Computed values

1. K$_{2}$MgGeS$_{4}$ [C2, monoclinic]: DFT (r2SCAN) mean atomic volume 26 Å^3/atom